Calculated properties

compound & symmetry & functional & remark & net spin moment [μB/atom] \\
\hline
Gd$_2$Hf$_5$B$_{10}$C$_3$ & Cmmm & DFT-r2SCAN & - & 0.67 \\
BaSm$_2$PdO$_5$ & P4/mbm & DFT-PBE & 4f moments left out & 0.00 \\
SrCdPb & Pnma & DFT-r2SCAN & - & 0.00 \\
Mn$_3$Pd$_2$O$_8$ & C2/m & DFT-PBE & - & 0.00 \\
CaB$_2$O$_4$ & Aea2 & DFT-PBE & - & 0.00 \\
Rb3PdH3 & P4/mmm & DFT-PBE & - & 0.00 \\
kesterite Cu$_2$ZnSnSe$_4$ & - & r2SCAN+rVV10 & - & 0.00 \\
KPt4Ge2 & Cmmm & DFT-r2SCAN & - & 0.00 \\
Pb$_2$ZrO$_6$ & P$\bar{3}$1m & HSE06+D3 & - & 0.00 \\
MnRh$_2$H$_3$ & Cmmm & DFT-r2SCAN & - & 0.00 \\
RbC$_6$F & P$\bar{3}$m1 & r2SCAN+rVV10 & - & 0.00 \\
CuHg$_2$AsS$_4$ & Cm & r2SCAN+rVV10 & - & 0.00 \\